tetragonal La15Pt44B16 in No. 123, C_i by DFT-r2SCAN -> interstitial carbon binding energy 2.05 eV, partial atomic volume of a single added C atom 1.4 Å3, Δμ_tot of the cell upon incorporation of a single C atom 0.00 Bohr magnetons
Ti3Al7 in C2/m, (100) surface by DFT-PBEsol -> surface energy γ 1.6 J/m2
SnSb2Te4 in R-3m by optB86b-vdW -> net magnetization 0.0 μ_B/atom
trigonal Sr3MgGe5O14 in No. 150 by DFT-r2SCAN -> bulk modulus K 94 GPa
Ag2SnCl6 in R-3, (0001) surface by r2SCAN+rVV10 -> E_vac − E_VBM 7.1 eV
rock-salt ZrO by DFT-r2SCAN -> mass density 7.44 g/cm³, cohesive energy per atom 6.71 eV/atom, density of states at the Fermi energy 0.447 per eV per atom
trigonal CsSc2S3 in No. 164, (01-12) surface plane by DFT-PBEsol -> work function Φ 2.6 eV
tetragonal Y2Al25N27 in No. 119 by DFT-r2SCAN -> ΔH_f -1.6 eV/atom
tetragonal Ag14Te in No. 129 by r2SCAN+rVV10 -> G 24 GPa, elastic modulus (E) 67 GPa
hexagonal CsNiV3O9 in No. 188 by DFT-r2SCAN -> V/N 16 Å³/atom
trigonal Cs4Ag21Cd12 in No. 147 by r2SCAN+rVV10 -> ΔH_f 0.0 eV/atom
triclinic KMn8O16 in No. 1, (1-10) surface plane by r2SCAN+U -> surface energy γ 0.8 J/m2
ZnZr(PO4)2 in I-4m2 by DFT-r2SCAN -> mass density 4.58 g/cm³, cohesive energy per atom 5.72 eV/atom
pyrochlore Ca2Ru2O7, (111) surface plane by DFT-r2SCAN (remark: may be polar) -> surface energy γ 1.2 J/m2
cubic MnFe3Co4 in No. 229 by DFT-r2SCAN -> mean formation energy of a set of vacancies 2.25 eV
monoclinic Sr32Ge7RuN32 in No. 5 by r2SCANh -> bandgap calculated with spin–orbit coupling (SOC) 0.61 eV, mass density 4.92 g/cm³, energy above the convex hull of competing phases 42 meV atom⁻¹
monoclinic Sr2ZnTaO5F in No. 7, (011) surface plane by DFT-r2SCAN -> surface energy γ 1.0 J/m2
AlO(OH) in I4/m by DFT-r2SCAN -> mass density 2.83 g/cm³, energy above the convex hull of competing phases 70 meV atom⁻¹, cohesive energy per atom 5.33 eV/atom [lab value: AlO(OH) (phase not stated): density = 3.01 g/cm³]
trigonal BaCu2TiS4 in No. 152 by DFT-HSE06 -> V/N 22 Å³/atom
orthorhombic La4AcNi2Pd2In in No. 47 by DFT-r2SCAN -> V/N 27 Å³/atom
hexagonal Ca2Y3Ge3 in No. 193, (0001) surface plane by DFT-r2SCAN -> surface energy γ 0.8 J/m2
trigonal CsTi6O6N3 in No. 162 by DFT-r2SCAN -> G 41 GPa, elastic modulus (E) 107 GPa
tetragonal Cs2K2Mg3F10 in No. 139 by DFT-HSE06 -> calculated smallest valence-to-conduction band separation at the same k-point 8.83 eV
rhombohedral Y3Pt4 in No. 148, He_i by MS2 -> Δμ_tot of the cell upon incorporation of a single He atom 0.00 Bohr magnetons
monoclinic Pd6B in No. 5 by DFT-r2SCAN -> G 41 GPa, elastic modulus (E) 114 GPa
monoclinic Na2Cu(SO4)2 in No. 12, (10-1) surface plane by r2SCAN+U+rVV10 -> surface energy γ 0.4 J/m2
tetragonal Hg4BeSe5 in No. 82, (132) surface plane by r2SCAN+rVV10 -> surface energy γ 0.4 J/m2
cubic TiFe4Si3 in No. 229 by DFT-r2SCAN -> bulk modulus K 264 GPa
monoclinic NaTlAs4O12 in No. 12 by G0W0@r2SCAN -> quasi-particle gap from single-shot GW 3.68 eV
Nb3Ag in P4/nmm by DFT-r2SCAN -> V/N 18 Å³/atom
La2RuN3 in Immm, (103) surface by DFT-r2SCAN -> work function Φ 3.6 eV
monoclinic GaTi2VO8 in No. 7, (010) surface plane by DD-RSH-CAM, as a correction to r2SCAN+rVV10 -> ionisation energy (DD-RSH-CAM) 9.76 eV, E_vac − E_CBM (DD-RSH-CAM) 6.17 eV